Calculated properties

With LDA, we obtain for triclinic Au2In2Te3Se [No. 1] (remark: doubtful: it includes the strain energy of another functional's geometry) an enthalpy of mixing ΔH_mix from the P1 end members AuInTe2 and AuInSe2 of 6.182 meV atom⁻¹.